Calculated properties

orthorhombic As1 Ni4 P1 Si2 Y2 (Amm2)
functional: BLYP
density of states within about 0.4 eV of the Fermi level: 0.536 states/eV per atom

4Hb-tantalum disulphide, (112̄0)-plane biaxial strain: -2.25%
functional: rVV10
density of states within about 0.4 eV of the Fermi level: 0.533 states/eV per atom
energy relative to the unstrained cell: 7.856 meV/atom
mean in-plane stress, positive in tension: -2.966 GPa

orthorhombic C1 Hf1 Mo1 N2 Zr1 (Cmcm), external pressure of 8 GPa
functional: TM
density of states within about 0.4 eV of the Fermi level: 0.524 states/eV per atom

monoclinic Bi2 Ni1 Pd8 Pt1 (C2/m)
functional: HSE06
density of states within about 0.4 eV of the Fermi level: 0.508 states/eV per atom